Simulation summary

rhombohedral CsCd₄P₃ (R3̄m), (112̄0)-oriented surface, 8.7 Å film; PBE+D3(BJ); ionization potential: 3.75 eV